Simulation summary

## β-Ga2O3 [C2/m], C on O's site next to interstitial H, on the O site with 3 Ga neighbours at a mean 1.91 Å, net spin 0 μB at charge +3 and 1 μB at charge +2, in a metastable form at charge +3
r²SCAN results
remark: it has rearranged away from the named sites; one charge is never the lowest (negative U); one vibration describes it poorly; such values missed their lab check
Huang–Rhys factor S for relaxation in charge state +3 from the geometry of charge state +2: 26
effective phonon energy at charge +3, +3/+2 configuration coordinate: 80 meV
effective phonon energy at charge +2, +3/+2 configuration coordinate: 47 meV

## gas-phase reaction SiHCl₃ + PH₃ → PH₂SiHCl₂ + HCl
ωB97X-D3(BJ) results
ΔS‡ (298 K, 1 bar, singlet path, vs. separated reactants): -136.1 J/(mol K)
change in zero-point energy on going from the free reactants to the singlet transition state: 0.3 kJ/mol

## the reaction SiH3N(CH3)2* → N(CH3)2* + SiH3* on Si-terminated C54-TiSi2(111) precovered with 13.2 F per nm², 1.36 nm² cell
harmonic transition-state theory on RPBE//rev-vdW-DF2 results
remark: the layer has a lower arrangement that the search missed; the barrier may be too high, as the path starts above the reactants' lowest state; the surface itself rearranges; counts from the reactant's rearranged layer; the top may be too high, as its layer is in a higher form than the reactant's; the search may have missed a lower arrangement of the layer; may include a further rebuilding of the surface; the layer is metastable; any barrier to entering the layer is left out; may be too fast, as any rise to the separated fragments isn't counted
common logarithm of the reaction probability per surface collision from the gas phase at 300 °C, layer blocking not included: -22.2

## clean Si(001)-2×1, reaction Si4H10(g) → Si2H5* + Si2H5* (dissociative adsorption; the two halves go to the two atoms of one dimer) at whichever two nearby dimer atoms give the lowest path (bare Si and bare Si), 2.36 nm² cell
transition-state theory on RPBE//r2SCAN+rVV10 results
remark: r2SCAN+rVV10 missed its lab check on barriers
log rate (base 10, s⁻¹ per free site) with the gas at 1 Torr as the initial state, at 400 °C: -6.1
log rate (base 10, s⁻¹ per free site) with the gas at 1 Torr as the initial state, at 600 °C: -4.9
log rate (base 10, s⁻¹ per free site) with the gas at 1 Torr as the initial state, at 800 °C: -4.1
log rate (base 10, s⁻¹ per free site) with the gas at 1 Torr as the initial state, at 1000 °C: -3.5